DFT results

[HSE06-D3(BJ)] (101) surface of α-cristobalite SiO2 with 4.9 Q³ silanols/nm², band of the O-H stretch of weakly hydrogen-bonded OH bonded to Si (the lower in wavenumber of 2 such; one mode per cell) at the reacting site before the step O-HfBr3* + NH3 → O-HfBr2(NH2)* + HBr (earlier: HfBr4 binds at O-H and loses Br as HBr), cell covering 1.6 square nanometres (remark: not checked against measurements): infrared intensity (per cell, field normal to the surface) = 130 km/mol